Computed values

compound & system & functional & remark & result \\
\hline
Si(OEt)4 adsorbed on fluorinated β-Ga2O3(010), with 2.9 terminal F and 8.7 bridging F per nm² & coverage 0.73 per nm², intact & rev-vdW-DF2//r2SCAN+rVV10 & not checked against measurements; the surface is metastable, as it has a lower form & adsorption energy (negative if bound) -1.91 eV \\
Ta(NtBu)(NEt2)3 adsorbed on bare In0.5Ga0.5As(110) & undissociated, 0.51 molecules/nm² & rev-vdW-DF2//r2SCAN+rVV10 & the same calculation in r2SCAN+rVV10 missed its lab check; the alloy is an ordered stand-in & adsorption energy (negative if bound) -1.08 eV \\
HI adsorbed on Rh(111) precovered with 1.9 (EtCp) per nm² & 1.57 nm² cell & rev-vdW-DF2 & this method missed its lab check on clean surfaces & adsorption energy E_ads (negative = bound) -0.55 eV \\
NH3 on I/Mo(110) at an I precoverage of 6.2 atoms/nm² & in-plane cell area 1.12 nm² & r2SCAN+rVV10//rev-vdW-DF2 & the same calculation in rev-vdW-DF2 missed its lab check on clean surfaces & adsorption energy E_ads (negative = bound) -0.96 eV; ΔΔE_ads vs. clean surface (positive = weaker binding) 0.26 eV \\
N adatom on a bare Nb(110) slab & adsorbate loading of 0.81 per nm² & rev-vdW-DF2 & the same calculation in r2SCAN+rVV10 missed its lab check & adsorption energy (negative if bound) -7.77 eV; adsorption energy per half N2 molecule consumed, free N2 as reference -2.61 eV \\
F2 on aminated monoclinic-phase HfO2(001), 3.8 μ₂-NH2 and 3.8 μ₂-OH per nm² & undissociated, 0.95 molecules/nm² & RPBE-D3//r2SCAN+rVV10 & not checked against measurements; the surface is metastable, as it has a lower form; at best metastable, as a reacted form is lower in r2SCAN+rVV10 & adsorption energy (negative if bound) -0.40 eV \\
MoO2Cl2 adsorbed on fluorinated wurtzite ZnO(0001), with 5.6 bridging F per nm² & undissociated, 0.92 molecules/nm² & r2SCAN+rVV10 & not checked against measurements; the slab has an unscreened polarization field; a bond of the surface opens & adsorption energy (negative if bound) -2.19 eV \\
SiCl4 adsorbed on Si-terminated NbSi2(10-12) precovered with 9.1 Cl per nm² & 1.53 nm² cell & rev-vdW-DF2 & this method missed its lab check on clean surfaces; the surface itself rearranges; the layer rearranges into a lower form than its reference; the layer has a lower arrangement that the search missed; the search may have missed a lower arrangement of the layer; may include a further rebuilding of the surface & adsorption energy E_ads (negative = bound) -0.37 eV; ΔΔE_ads vs. clean surface (positive = weaker binding) 0.04 eV \\
Ir(Me-amd)(CO)2 adsorbed on Ir(111) precovered with 5.0 C2H5 per nm² & 1.61 nm² cell, Me-amd: N,N'-dimethylacetamidinate & RPBE//rev-vdW-DF2 & the same calculation in rev-vdW-DF2 missed its lab check on clean surfaces & adsorption energy E_ads (negative = bound) 1.97 eV; ΔΔE_ads vs. clean surface (positive = weaker binding) 3.43 eV \\
adsorbed SiHCl3 on Me-amd-precovered (1.9 nm⁻²) Ni/Si-terminated NiSi(111) & 1.54 nm² cell, Me-amd: N,N'-dimethylacetamidinate & optB88-vdW//rev-vdW-DF2 & the same calculation in rev-vdW-DF2 missed its lab check on clean surfaces & adsorption energy E_ads (negative = bound) -0.78 eV \\
Mo/Si-terminated tetragonal MoSi2(110) with adsorbed cyclo[CH2CH2CH2CH2CH2] & - & rev-vdW-DF2 & this method missed its lab check & adsorption energy E_ads (negative = bound) -0.63 eV; E_f (vs. CH4(g), H2(g)) 2.83 eV \\
Ru(C2H5)Cp(CO)2 adsorbed on Ru(0001) precovered with 7.5 NH per nm² & in-plane cell area 1.59 nm² & RPBE//rev-vdW-DF2 & the same calculation in rev-vdW-DF2 missed its lab check on clean surfaces; the layer has a lower arrangement that the search missed & adsorption energy E_ads (negative = bound) 0.93 eV; ΔΔE_ads vs. clean surface (positive = weaker binding) 1.27 eV \\
CH4 adsorbate on a bare diamond(100) slab, symmetric (2×1) dimer reconstruction & undissociated, 0.99 molecules/nm² & HSE06-D3//r2SCAN+rVV10 & the same calculation in r2SCAN+rVV10 missed its lab check & adsorption energy (negative if bound) -0.15 eV \\
H2 on Si-terminated NiSi2(111) with 7.8 Cl atoms per nm² preadsorbed & in-plane cell area 1.15 nm² & rev-vdW-DF2 & this method missed its lab check on clean surfaces & adsorption energy E_ads (negative = bound) -0.04 eV; ΔΔE_ads vs. clean surface (positive = weaker binding) 0.01 eV \\
EtSH adsorbed on bare InAs(110) & coverage 0.64 per nm², intact & rev-vdW-DF2//r2SCAN+rVV10 & the same calculation in r2SCAN+rVV10 missed its lab check & adsorption energy (negative if bound) -0.83 eV \\
HCOOH adsorbed on hydroxylated rutile SnO2(110), with 4.7 terminal OH and 4.7 bridging OH per nm² & coverage 0.78 per nm², intact & HSE06-D3//r2SCAN+rVV10 & not checked against measurements; depends on the slab's thickness & adsorption energy (negative if bound) -0.80 eV \\